tetragonal Ag3SiTe4 (I-42m, #121), (100) face, slab thickness = 9.2 Å by r2SCAN meta-GGA => theoretical Eg 0.00 eV
tetragonal CdSiSb2 (I-42d, #122), (110) face, slab thickness = 6.7 Å by HISS => theoretical Eg 0.65 eV